Calculated properties

Ti2VHfO8 (P2), on the lattice of HfZrTi2O8 by DFT-PBEsol => max. atomic spin moment ms 0.906 Bohr magnetons